First-principles data

Formula; System; Theory; Remark; avg. ICOHP (O–Mo back bonds, intact), before modification, surface O binding 1 added H [eV]; Final-state average ICOHP of the unbroken back bonds to Mo of surface O atoms having 1 added H neighbours [eV]
initially bare α-MoO3(010), after adsorbing 10.8 HCl per nm²; 1.29 nm² cell; r²SCAN+rVV10; "a rebuilt layer, which a real surface needn't reach; from a provisional projection; the slab may be too thin"; -5.21; -5.21